PBEsol+DMFT run on Fe5CoSi2 (P-4m2) finished: long-time d-shell moment in the paramagnet (maximum over sites) = 2.392 Bohr magnetons, max. d-shell μ_inst = 2.643 Bohr magnetons
PBEsol+DMFT run on Zn3CoTe4O12 (P-1) finished: long-time d-shell moment in the paramagnet (maximum over sites) = 2.890 Bohr magnetons, max. d-shell μ_inst = 2.912 Bohr magnetons
PBEsol+DMFT run on tetragonal CuCaO2 (P4/mmm) finished: long-time d-shell moment in the paramagnet (maximum over sites) = 0.216 Bohr magnetons, max. d-shell μ_inst = 0.787 Bohr magnetons
PBEsol+DMFT run on VCr2AlB4 (Pmmm), Mn substituting for Cr, 1 in 8 finished: long-time d-shell moment in the paramagnet (maximum over sites) = 0.263 Bohr magnetons, max. d-shell μ_inst = 1.904 Bohr magnetons
PBEsol+DMFT run on tetragonal CrBaS2 (P4/nmm), Al_Cr, site fraction 1/8 finished: long-time d-shell moment in the paramagnet (maximum over sites) = 4.218 Bohr magnetons, max. d-shell μ_inst = 4.308 Bohr magnetons
PBEsol+DMFT run on trigonal Ti6NO2 (P-31m), B_i[0], 27-atom supercell finished: long-time d-shell moment in the paramagnet (maximum over sites) = 0.099 Bohr magnetons, max. d-shell μ_inst = 1.579 Bohr magnetons
PBEsol+DMFT run on LaCoBN (P4/nmm) finished: long-time d-shell moment in the paramagnet (maximum over sites) = 0.094 Bohr magnetons, max. d-shell μ_inst = 1.407 Bohr magnetons
PBEsol+DMFT run on monoclinic RuLa2LiO6 (P21/c), Li_La[0], 40-atom supercell (remark: not the ground state) finished: long-time d-shell moment in the paramagnet (maximum over sites) = 2.190 Bohr magnetons, max. d-shell μ_inst = 2.554 Bohr magnetons
PBEsol+DMFT run on tetragonal Ir3MnLa2P4 (P-4m2), Mn_P[0] (site 1 of 3), 30-atom supercell finished: long-time d-shell moment in the paramagnet (maximum over sites) = 2.930 Bohr magnetons, max. d-shell μ_inst = 3.229 Bohr magnetons
PBEsol+DMFT run on monoclinic NiCoW2 (C2/m), (010) face, film thickness 5.5 Å finished: long-time d-shell moment in the paramagnet (maximum over sites) = 0.434 Bohr magnetons, max. d-shell μ_inst = 1.524 Bohr magnetons, quasiparticle mass renormalisation = 1.408
PBEsol+DMFT run on cubic Pd7Rh (Fm-3m), Pt_Rh, site fraction 1/4 finished: long-time d-shell moment in the paramagnet (maximum over sites) = 0.312 Bohr magnetons, max. d-shell μ_inst = 1.307 Bohr magnetons
PBEsol+DMFT run on Sr2RuZnO6 (C2/m), K substituting for Sr, 1 in 8 finished: long-time d-shell moment in the paramagnet (maximum over sites) = 1.504 Bohr magnetons, max. d-shell μ_inst = 2.127 Bohr magnetons
PBEsol+DMFT run on tetragonal Cr2As (P4/nmm), (100) face, film thickness 10.5 Å finished: long-time d-shell moment in the paramagnet (maximum over sites) = 3.947 Bohr magnetons, max. d-shell μ_inst = 4.097 Bohr magnetons
PBEsol+DMFT run on tetragonal Ga2Co5Fe (I4/mmm), Li_Ga, site fraction 1/8 finished: long-time d-shell moment in the paramagnet (maximum over sites) = 2.504 Bohr magnetons, max. d-shell μ_inst = 2.741 Bohr magnetons
PBEsol+DMFT run on hexagonal Ir3Mn (P-6m2) finished: long-time d-shell moment in the paramagnet (maximum over sites) = 0.561 Bohr magnetons, max. d-shell μ_inst = 2.189 Bohr magnetons, quasiparticle mass renormalisation = 1.244
PBEsol+DMFT run on cubic AuFe4Zr (F-43m), Al_Fe, site fraction 1/16 finished: long-time d-shell moment in the paramagnet (maximum over sites) = 1.691 Bohr magnetons, max. d-shell μ_inst = 2.317 Bohr magnetons
PBEsol+DMFT run on monoclinic CoFCl (P21/m), 2D sheet, 1-layer-thick film finished: long-time d-shell moment in the paramagnet (maximum over sites) = 2.910 Bohr magnetons, max. d-shell μ_inst = 2.925 Bohr magnetons
PBEsol+DMFT run on VTaO4 (I41md) finished: long-time d-shell moment in the paramagnet (maximum over sites) = 1.931 Bohr magnetons, max. d-shell μ_inst = 2.147 Bohr magnetons
PBEsol+DMFT run on orthorhombic NbGeTe4 (Cmc21) finished: long-time d-shell moment in the paramagnet (maximum over sites) = 0.143 Bohr magnetons, max. d-shell μ_inst = 1.744 Bohr magnetons, quasiparticle mass renormalisation = 1.056
PBEsol+DMFT run on tetragonal Fe2RuZr3 (P4/mmm) finished: long-time d-shell moment in the paramagnet (maximum over sites) = 0.322 Bohr magnetons, max. d-shell μ_inst = 1.706 Bohr magnetons
PBEsol+DMFT run on tetragonal Ga4RhSc5 (P4/mmm), (110) face, film thickness 7.0 Å finished: long-time d-shell moment in the paramagnet (maximum over sites) = 0.046 Bohr magnetons, max. d-shell μ_inst = 1.209 Bohr magnetons, quasiparticle mass renormalisation = 1.003
PBEsol+DMFT run on tetragonal MnGe2 (I4/mcm), (100) face, film thickness 11.7 Å finished: long-time d-shell moment in the paramagnet (maximum over sites) = 3.298 Bohr magnetons, max. d-shell μ_inst = 3.496 Bohr magnetons
PBEsol+DMFT run on trigonal NbZrHf6N8 (P3m1) finished: long-time d-shell moment in the paramagnet (maximum over sites) = 0.000 Bohr magnetons, max. d-shell μ_inst = 1.582 Bohr magnetons
PBEsol+DMFT run on orthorhombic Pt3Pd3Fe2 (Fmmm) (remark: not the ground state) finished: long-time d-shell moment in the paramagnet (maximum over sites) = 2.916 Bohr magnetons, max. d-shell μ_inst = 3.050 Bohr magnetons